MoH2(cyclo[CCHCHCHCH])Cp adsorbed on Si-terminated hexagonal MoSi2(10-11) by rev-vdW-DF2 => max. Mo-H bond length (adsorbate) 1.87 angstrom